First-principles data

We ran PET-MAD-S 1.6 (machine-learned potential) on cubic rubidium palladium fluoride Rb₂PdF₆(111) surface (#225) (4.9-Å-thick slab) and found that its surface energy γ is 0.15 J m⁻².
We ran hybrid DFT (HSE06) on orthorhombic Cd₄ZnSTe₄(100) surface (#44) (6.7-Å-thick slab) (remark: doubtful: it includes the strain energy of another functional's geometry) and found that its surface energy γ is 0.28 J m⁻².